- ordered Hf0.5Zr0.5O2 (space group P-1), interstitial Ta, ordered phase of the alloy: r²SCAN (remark: the spin is unsure; a lower state may be missing) μ_Ta in the PAW sphere at defect charge state q = 0 0.27 Bohr magnetons